DFT results

* Si(110), with one H on each top Si atom, etch step Br2(g) → Br (on a further Si) + Br (on the site's own Si), with the surface's Si-Si parted, and Si-H formed (the first reaction of Br2 near the Si-H end group's bond of (*Si)(*SiH)2SiH), 1.25 nm² cell: r²SCAN+rVV10 zero-point correction to the activation barrier (from the adsorbed state) -0.04 eV, zero-point correction to the transition-state energy (relative to the separated reactants) -0.04 eV, zero-point correction to the adsorption energy before reaction 0 eV, zero-point correction to the reaction energy (from the separated reactants to the product) -0.01 eV
* otherwise H-covered Ge(001)-2×1, reaction Si3H8(g) → SiH(SiH3)2* + H* (dissociative adsorption; SiH(SiH3)2 goes to the Ge atom and H to the Sn atom) at the two atoms of one dimer (bare Ge and bare Sn), 2.56 nm² cell: r²SCAN+rVV10 zero-point correction to the activation barrier (from the adsorbed state) -0.05 eV, zero-point correction to the transition-state energy (relative to the separated reactants) -0.04 eV, zero-point correction to the adsorption energy before reaction 0.01 eV, zero-point correction to the reaction energy (from the separated reactants to the product) 0.02 eV
* otherwise clean GaN(10-10) surface, reaction SiH4(g) + NH2* → NH(SiH3)* + H2(g) (exchange with a surface group; the molecule's Si atom gives one of its own H atoms to the leaving group, and takes the surface's) at a surface Ga atom, co-adsorbed H on an adjacent N, slab supercell with 1.32 nm² surface area per side: r²SCAN+rVV10 (remark: the reference surface relaxed to a lower form; the saddle covers only a later part of the step; the surface rearranged as it relaxed) zero-point correction to the activation barrier (from the start of the path) -0.28 eV, zero-point correction to the transition-state energy (relative to the separated reactants) -0.21 eV
* low-cristobalite SiO2(101) carrying 4.9 single silanol (≡Si–OH) sites per nm², etch step (*NH)SiF3 + HF(g) → *NH2 + SiF4(g) (HF breaking the last Si-N back bond), simulation cell of 1.63 nm²: r²SCAN+rVV10 (remark: the reference surface relaxed to a lower form; the saddle covers only part of the step) zero-point correction to the activation barrier (from the adsorbed state) -0.05 eV, zero-point correction to the transition-state energy (relative to the separated reactants) 0.03 eV
* (-111) surface of monoclinic HfO2, hydroxylated with 2.3 terminal and 2.3 bridging OH per nm², reaction O-H* + O-ZrCl3* → (O)2ZrCl2* + HCl (later ligand exchange; following O-H* + ZrCl4 → O-ZrCl3* + HCl; the grafted Zr is bonded to two O and one OH of the surface), in-plane supercell area of 1.31 nm²: r²SCAN+rVV10 zero-point correction to the activation barrier -0.13 eV, zero-point correction to the reaction energy (to the separated products) -0.16 eV
* clean InAs(111)B-2×2, reaction Zn(C2H5)2(g) → ZnC2H5* + C2H5* (dissociative adsorption) at two atoms of one trimer (bare As and bare As), 1.92 nm² cell: r²SCAN+rVV10 zero-point correction to the activation barrier (from the adsorbed state) -0.02 eV, zero-point correction to the transition-state energy (relative to the separated reactants) -0.01 eV, zero-point correction to the adsorption energy before reaction 0.02 eV, zero-point correction to the reaction energy (from the separated reactants to the product) 0.06 eV